Simulation summary

otherwise Cl-covered Si(001)-2×1, reaction GeH3C4H9(g) → GeH2C4H9* + H* (dissociative adsorption) at the two atoms of one dimer (bare Si and bare Si), 2.36 nm² cell by r²SCAN+rVV10 (remark: not checked against measurements) => ΔE$_{ads}$ before reaction (negative if bound) -1.07 eV, energy of reaction, from isolated reactants to product -2.43 eV, best-site reaction energy, separated reactants to product (best of the sites found) -2.83 eV
α-quartz SiO2(0001) with 9.7 geminal silanols per nm², etch step (*O)Si(OH)3 + H2O(g) → *OH + Si(OH)4(g) (H2O breaking the last Si-O back bond; once the site has reacted with 1 H2O), 1.44 nm² cell by r²SCAN+rVV10 (remark: not checked against measurements) => energy of adsorption before reaction (negative = favourable) -0.68 eV, reaction energy ΔE$_r$ (free reactants → free products) 1.16 eV, ΔE$_{rxn}$ (separated reactants → separated products, best site found) 0.90 eV, reaction energy from separated reactants to adsorbed products -0.35 eV
GaN(0001) with H background coverage around the reaction site, reaction H2(g) + CH3* → H* + CH4(g) (exchange with a surface group; the molecule's H atom bonds to the surface group's C atom, and the rest of the molecule stays on the surface) at a surface Ga atom, 3/4 ML H, with an H-terminated Ga neighbour, 1.05 nm² supercell by r²SCAN+rVV10 (remark: not checked against measurements) => ΔE$_{ads}$ before reaction (negative if bound) -0.24 eV, net reaction energy including product desorption, from separated reactants to separated products -0.16 eV, reaction energy from separated reactants to adsorbed products, before desorption -0.51 eV, desorption energy of the gas-phase product 0.35 eV
bare Ge(100), with buckled dimers (p(2×2)), reaction HfCl4 → HfCl3* + Cl* (dissociative adsorption), 1.28 nm² cell by HSE06-D3(BJ)//r²SCAN+rVV10 (remark: not checked against measurements) => ΔE$_{ads}$ before reaction (negative if bound) -1.35 eV, energy of reaction, from isolated reactants to product -1.22 eV, best-site reaction energy, separated reactants to product (best of the sites found) -1.28 eV